With r2SCAN with a full core hole, we obtain for an O atom (neighbours Ga at 1.89 Å (which has 3 O), Ga at 1.89 Å (4 O), Zn at 1.95 Å (4 O); 3.06 Å from the defect) at an O vacancy (charge 0; the missing O was bonded to 3 Ga; nearest metals Ga at 1.3 Å, Ga at 1.8 Å, Ga at 2.9 Å, Zn at 3.4 Å and Ga at 3.5 Å) in amorphous Ga-Zn oxide (Ga:Zn = 2:1) (1 eV broadening, energy scale calibrated to ZnO's measured peak) (remark: not checked against measurements; a learned potential made the glass; includes a lasting rearrangement of the glass) a peak cross-section of the O K-edge absorption (1st of 4 peaks) of 1.05 Mb, a peak cross-section of the O K-edge absorption (2nd of 4 peaks) of 1.17 Mb, a peak cross-section of the O K-edge absorption (3rd of 4 peaks) of 0.40 Mb and a peak cross-section of the O K-edge absorption (4th of 4 peaks) of 0.41 Mb.
With PBE0-D3(BJ)//ωB97X-D3(BJ), we obtain for the precursor complex in the gas-phase ligand metathesis of PtH(CH₃)(CO)₂ with AlH₃ giving PtH₂(CO)₂ and AlH₂(CH₃) (calculated as a singlet) (remark: not checked against measurements) an enthalpy at 298 K relative to the separated reactants of -47.0 kJ/mol.
With ωB97M-V//ωB97X-D3(BJ), we obtain for gaseous Sc(NHMe)3 (name: tris(methylamido)scandium) a N 2p share of the orbital emptied by vertical ionization of 81 %, a H 1s share of the orbital emptied by vertical ionization of 11 %, a Sc 3d share of the orbital emptied by vertical ionization of 4 % and a root-mean-square radius of the orbital emptied by vertical ionization of 1.7 Å.
With r2SCAN+rVV10, we obtain for Ce-doped t-ZrO₂ (P42/nmc, 12.5% Ce on cation sites) (Zr₂₈Ce₄O₆₄ SQS supercell, one configuration, matched to the polar phase's (111) plane at -2% biaxial strain, own lowest-energy orientation) (remark: this method missed its lab check) an energy relative to the polar Pca21 film of -9.5 meV per formula unit.
With HSE06-D3(BJ)//r2SCAN+rVV10, we obtain for the reaction Sr(CF3COO)* + F* → Sr vacancy + SrF(CF3COO)(g) at a top Sr atom (originally bonded to 7 F) on SrF₂(111) surface (periodic surface cell, 1.29 nm² in area) (remark: not checked against measurements) a desorption energy of the etch product of 6.24 eV.
With BEEF-vdW on rev-vdW-DF2 geometries, we obtain for an ordered monolayer of the alcohol C18H38O (R-OH → RO* + ½ H2, R = octadecyl) on bare (110)-oriented tantalum surface (packing density 3.72 molecules/nm², 2 per supercell) (remark: not checked against measurements) a reaction energy per molecule (from the uncoated surface and the gas, negative if favourable) of -3.15 eV and a work function of the uncoated surface of 5.01 eV.
With HSE06 hybrid DFT, we obtain for interstitial H near the interface of HfSiO4 on Si(001) (7.6 Å into the amorphous HfSiO4 from interface 2, the lower (001) face of Si against HfSiO4, bonded to 1 O at charge +1, bonded to 1 Si at charge -1) (remark: one site in one model) a net spin moment (charge state -1) of 0.00 μB, a length of the H atom's shortest bond, to Si (charge state -1) of 1.475 Å and an intrinsic atomic orbital (IAO) charge of the H atom (charge state -1) of -0.20 e.
Calculations on a Zn atom (neighbours O at 2.00, 2.04 and 2.10 Å; H at 1.64 Å; nearest metal Zn at 2.62 Å; 1.64 Å from the defect) at interstitial H (charge -1; as H on metal; nearest metals Zn at 1.6 Å, Zn at 1.7 Å, Zn at 2.9 Å, Zn at 3.1 Å and Zn at 3.2 Å) in non-crystalline In–Ga–Zn oxide with [In]:[Ga]:[Zn] = 1:3:6 with r2SCAN meta-GGA (remark: such values missed their lab check; a learned potential made the glass; usually not the lowest form at this charge; includes a lasting rearrangement of the glass) yield a quadrupole coupling C_Q of ⁶⁷Zn of -25.3 MHz and a field-gradient asymmetry η of 0.76.